First-principles data

Mg on Al's site in theta-Al2O3 [C2/m] (on the Al site with 6 O neighbours at a mean 1.93 Å, net spin 2 μB at charge +1 and 1 μB at charge 0) was studied in DFT-HSE06 (remark: such energies were too low in their lab check), where its vertical PL energy, conduction band electron captured by the defect at q = +1 equals 5.20 eV and its vertical absorption energy for exciting a valence band electron to the defect at charge +1 equals 1.38 eV.
The complex formed by a gallium monovacancy and a substitutional nitrogen impurity at the oxygen site in monoclinic gallium sesquioxide (mean bond lengths 1.84 Å to the 4 O neighbours of the Ga site and 1.91 Å to the 3 Ga neighbours of the O site, net magnetization 1 μB at charge +3 and 0 μB at charge +2, metastable configuration of charge +2) was studied in DD-r²SCAN (remark: one charge is never the lowest (negative U); the same atoms are lower as another defect; it has rearranged away from the named sites; such values missed their lab check), where its vertical PL energy, conduction band electron captured by the defect at q = +3 equals 0.81 eV and its E_abs for electron photoemission to the conduction band from q = +2 (vertical) equals 4.94 eV.
Within DFT-r2SCAN, the complex formed by a gallium monovacancy and a substitutional calcium impurity at the gallium site in α-gallium mononitride (total magnetic moment 2 μB for q = +2 and 1 μB for q = +1) (remark: the same atoms are lower as another defect; one charge would lose its carrier to a band; such energies were too low in their lab check) is found to have a vertical PL energy, conduction band electron captured by the defect at q = +2 of 2.05 eV and a vertical absorption energy for exciting a valence band electron to the defect at charge +2 of 0.31 eV.
Within HISS, the complex formed by an oxygen monovacancy and a substitutional tungsten impurity at the hafnium site in monoclinic hafnium(IV) oxide (4-fold Hf-coordinated O site, mean distance 2.20 Å, total magnetic moment 2 μB for q = 0 and 3 μB for q = -1, metastable configuration for q = -1) (remark: the host also self-traps holes; such values missed their lab check) is found to have a classical (Franck-Condon) emission energy for radiative hole capture at charge -1 of 5.07 eV.
A substitutional gold impurity at the hafnium site in ordered Hf0.5Zr0.5O2 [#7] (total magnetic moment 0 μB for q = +1 and 1 μB for q = 0) was studied in DFT-r2SCAN (remark: such energies were too low in their lab check), where its vertical PL energy, conduction band electron captured by the defect at q = +1 equals 2.36 eV.
Within DD-r²SCAN, Li on Zn's site next to N on O's site in InGaZnO4 [P2/m] (with its cations ordered, on the O site with 2 Ga + 2 Zn neighbours at a mean 2.03 Å, net spin 1 μB at charge +3 and 2 μB at charge +2, in a metastable form at charge +3) (remark: it has rearranged away from the named sites; one charge is never the lowest (negative U); such values missed their lab check) is found to have a vertical PL energy, conduction band electron captured by the defect at q = +3 of 2.12 eV and a vertical absorption energy for exciting a valence band electron to the defect at charge +3 of 1.96 eV.
Mn on Si's site in 3C-SiC [F-43m] (net spin 2 μB at charge +1 and 3 μB at charge 0) was studied in DD-r²SCAN (remark: such values missed their lab check), where its vertical PL energy, conduction band electron captured by the defect at q = +1 equals 0.92 eV, its E_abs for electron photoemission to the conduction band from q = 0 (vertical) equals 1.64 eV, its classical (Franck-Condon) emission energy for radiative hole capture at charge 0 equals 0.96 eV and its vertical absorption energy for exciting a valence band electron to the defect at charge +1 equals 1.69 eV.
The complex formed by a substitutional carbon impurity at the oxygen site and a substitutional arsenic impurity at the silicon site in low quartz (silicon(IV) oxide) (total magnetic moment 1 μB for q = 0 and 0 μB for q = -1) was studied in DFT-r2SCAN (remark: it has rearranged away from the named sites; such energies were too low in their lab check), where its vertical PL energy, conduction band electron captured by the defect at q = 0 equals 1.01 eV, its E_abs for electron photoemission to the conduction band from q = -1 (vertical) equals 3.41 eV, its classical (Franck-Condon) emission energy for radiative hole capture at charge -1 equals 3.20 eV and its vertical absorption energy for exciting a valence band electron to the defect at charge 0 equals 5.60 eV.
Within DD-r²SCAN, a substitutional gold impurity at the indium site in bixbyite diindium trioxide [#206] (6-fold O-coordinated In site, mean distance 2.18 Å, total magnetic moment 1 μB for q = +1 and 0 μB for q = 0, metastable configuration for q = 0) (remark: one charge is never the lowest (negative U); such values missed their lab check) is found to have a vertical PL energy, conduction band electron captured by the defect at q = +1 of 0.23 eV and an E_abs for electron photoemission to the conduction band from q = 0 (vertical) of 2.65 eV.
Within DFT-HSE06, a vacancy of Ti in anatase TiO2 [I41/amd] (net spin 2 μB at charge 0 and 1 μB at charge -1, in a metastable form at charge -1) (remark: one charge is never the lowest (negative U); the host also self-traps holes; such energies were too low in their lab check) is found to have a classical (Franck-Condon) emission energy for radiative hole capture at charge -1 of 0.57 eV.
Within DFT-r2SCAN, the complex formed by copper in an interstitial position and a zinc substitutional in diamond cubic elemental silicon (total magnetic moment 1 μB for q = 0 and 0 μB for q = -1) (remark: such energies were too low in their lab check) is found to have a vertical PL energy, conduction band electron captured by the defect at q = 0 of 0.51 eV, an E_abs for electron photoemission to the conduction band from q = -1 (vertical) of 0.59 eV, a classical (Franck-Condon) emission energy for radiative hole capture at charge -1 of 0.18 eV and a vertical absorption energy for exciting a valence band electron to the defect at charge 0 of 0.27 eV.
Rh on Sn's site in rutile SnO2 [P42/mnm] (net spin 2 μB at charge +1 and 1 μB at charge 0) was studied in DFT-HSE06 (remark: such energies were too low in their lab check), where its vertical PL energy, conduction band electron captured by the defect at q = +1 equals 1.28 eV, its E_abs for electron photoemission to the conduction band from q = 0 (vertical) equals 2.56 eV, its classical (Franck-Condon) emission energy for radiative hole capture at charge 0 equals 0.30 eV and its vertical absorption energy for exciting a valence band electron to the defect at charge +1 equals 1.58 eV.